DFT results

## SmSeO3Cl [Pnma]
MACE-MPA-0+D3(BJ) (machine-learned potential) results
cell volume per atom: 19.2 A^3/atom

## Ge2STe [R3m]
MACE-MPA-0 (machine-learned potential) results
cell volume per atom: 24.7 A^3/atom

## Sc4InAl [Amm2]
HSE06 hybrid DFT results
cell volume per atom: 22.3 A^3/atom

## ullmannite-type IrSbSe [P213]
SevenNet-l3i5 (machine-learned potential) results
cell volume per atom: 20.6 A^3/atom